Crystal, Space group, Case, Functional, Remark, Result
H_i in a-Ga-Zn-O (Ga:Zn = 5:1), -, 174-atom sample no. 7, HISS + transition-state theory with r2SCAN prefactors, "a learned potential made the glass; the activation energy is too high, to judge by measurements", "log10 D_eff [cm²/s] (T = 100 °C, EF = CBM, trapping at q = -1) -21.8; log10 D_eff [cm²/s] (T = 200 °C, EF = CBM, trapping at q = -1) -17.5; log10 D_eff [cm²/s] (T = 300 °C, EF = CBM, trapping at q = -1) -14.7; log10 D_eff [cm²/s] (T = 400 °C, EF = CBM, trapping at q = -1) -12.7"
gaseous MoCpH(CO)3⁺, -, "doublet, cation of: tricarbonyl(cyclopentadienyl)hydridomolybdenum", ωB97X-D3(BJ), -, Cp spin population (Hirshfeld) 0.03; Hirshfeld spin population on the terminal H atom bonded to the central Mo 0.01; Hirshfeld spin population per carbonyl ligand (minimum value) 0.07; maximum Hirshfeld spin on an individual carbonyl ligand 0.10
"clean Si(001)-2×1, strained by +1.5% in its plane", -, "reaction SiH2Cl2(g) → SiHCl2* + H* (dissociative adsorption) at the two atoms of one dimer (bare Si and bare Si), 2.44 nm² cell", RPBE//r2SCAN+rVV10, not checked against measurements, "adsorption energy prior to reaction, negative for binding 0.11 eV; reaction energy relative to the separated reactants -1.69 eV"
quartz (silicon dioxide), P3₂21, "Bi-for-Si substitution (Bi_Si), net spin 0 μB at charge +1 and 1 μB at charge 0", HISS, -, mass-weighted lattice relaxation ΔQ between the +1 and 0 charge states 5.65 amu^½ Å; peak atomic displacement for the +1/0 charge-state pair 0.59 Å
wurtzite zinc(II) oxide, P6₃mc, "Br-for-O substitution (Br_O), charge +1, atom: Zn with 3 O at 1.92 to 1.93 Å and 1 Br at 2.46 Å, 2.5 Å from the defect", r2SCAN ΔSCF, "such values missed their lab check, which had only other elements", "ΔBE(Zn 2p) vs. defect-free bulk 0.95 eV; initial-state component of the zinc 2p XPS chemical shift, referenced to the defect-free host 1.19 eV; final-state contribution to the Zn 2p core-level shift relative to the perfect crystal -0.24 eV"
"O-deficient, Sr-doped monoclinic Hf₀.₅Zr₀.₅O₂ (P21/c), 3.12% of cation sites holding Sr and 1.56% of O sites empty for charge neutrality", -, "stress-free, one quasi-random Zr16Hf15SrO63 cell", r2SCAN meta-GGA, not checked against measurements, ΔE relative to the polar Pca2_1 phase -41.7 meV per formula unit
m-hafnia, -, "H in an interstitial position (Hᵢ), in its lowest form at each charge", HSE06 hybrid DFT, not checked against measurements, "charge-state -1 relaxation volume, Fermi level pinned to the valence band edge 3.0 Å^3; relaxation volume of the defect with charge -1, electron chemical potential at the CBM 3.0 Å^3; formation energy shift per percent of tensile biaxial (001) strain, q = -1, at EF = EV -98 meV/%; first derivative of the defect formation energy with respect to tensile strain, [100] uniaxial stress, q = -1, Fermi level pinned at the top of the valence band -83 meV/%"
wurtzite cadmium selenide, -, O in an interstitial position (Oᵢ), DD-RSH-CAM, -, nearest-neighbor O-Se distance (charge state +1) 1.70 Å; nearest-neighbor O-Se distance (charge state 0) 1.75 Å
amorphous In-Ga-Zn oxide (In:Ga:Zn = 3:1:1), -, "O atom (bonded to 2 In and 1 Ga; 2.87 Å from the defect) at an O vacancy (charge 0; the missing O was bonded to 1 In and 2 Ga; nearest metals Ga at 1.6 Å, In at 1.7 Å, Ga at 2.4 Å, Zn at 2.6 Å and In at 3.4 Å)", HSE06 on r2SCAN geometries, such values missed their lab check; a learned potential made the glass, ¹⁷O QCC (C_Q) 4.72 MHz
organosilicate glass (SiCOH) with one methyl group to each Si (modelled as Si22C22O33H66), -, "one H2O molecule, at one cell's bottleneck, centred 1.62 Å from the nearest atom of the undisturbed glass, closest contact H to O 1.94 Å", rev-vdW-DF2 on r2SCAN+rVV10 geometries, not checked against measurements; the glass is a bond-switching model, "permeation activation energy EP (maximum along the most favorable pathway through the glass, measured from the free gas) -0.07 eV; migration barrier from the lowest-energy site to the highest saddle point on the most favorable path through the glass 0.42 eV"
(-111) face of β-ZrF₄, -, "reaction Zr(OCH3)2* + 2 F* → Zr vacancy + ZrF2(OCH3)2(g) at a top Zr atom (originally bonded to 6 F), 1.80 nm² cell", r2SCAN+rVV10, not checked against measurements, energy to desorb the etch product 3.19 eV
C1 Ga1 Y3, Pm-3m, r2SCAN structure, r2SCAN + Boltzmann transport with a constant mean free path, "not checked against measurements; its Fermi surface is small, so slight doping could change this greatly", "orbital contribution to the transverse MR ratio (3-axis avg., B·λ = 100 T·nm) 8.0 %; orbital contribution to the transverse MR ratio (3-axis avg., B·λ = 1000 T·nm) 230 %; orbital contribution to the longitudinal magnetoresistance at Bλ = 100 T nm, averaged over x, y and z 1.4 %; orbital contribution to the longitudinal magnetoresistance at Bλ = 1000 T nm, averaged over x, y and z 10 %"
"Al-substituted Pbca ZrO₂ (antipolar orthorhombic), Al/(all cations) = 6.25%, compensating O vacancy site fraction = 1.56%", -, "clamped to the polar phase's (001) plane at -1% biaxial strain, in its own lowest orientation, one quasi-random Zr30Al2O63 cell", r2SCAN meta-GGA, not checked against measurements, film energy relative to the polar orthorhombic phase (Pca2_1) film 5.6 meV per formula unit
alpha-gallium(III) nitride, -, "Ca-for-Ga substitution (Ca_Ga), in its lowest form at each charge", HSEsol, not checked against measurements, "lowest principal value of the elastic dipole tensor for q = -1, EF = E_VBM (positive = expansive) 13.6 eV; elastic dipole tensor, middle principal component, q = -1, EF at VBM, positive if the defect expands the lattice 14.4 eV; highest elastic dipole principal value for the defect with charge -1, Fermi level at the top of the valence band (expansion positive) 14.4 eV"
the gas-phase ion-pair formation e⁻ + SiO(OH)2 → Si(OH)2⁺ + O⁻ + e⁻, -, -, ωB97M-V//ωB97X-D3(BJ), not checked against measurements, thermochemical threshold at 0 K 13.27 eV
monoclinic ZrO2, P21/c, "C migration by the vacancy mechanism, path: the lowest for long-range travel along one line, on O's site, paired with a vacancy of O, charge 0", DFT (PBEsol), not checked against measurements, "lowest principal value of the migration dipole tensor, P_saddle − ⟨P_ground⟩ with the ground state averaged over its orientations (positive when it dilates the lattice) -9.2 eV; intermediate principal component of the activation elastic dipole, saddle point minus orientation-averaged ground state (positive if it expands the crystal) 12.8 eV; ΔP_max, largest principal elastic dipole of the transition state after subtracting the orientation-averaged ground-state dipole (positive for dilatation of the crystal) 16.9 eV"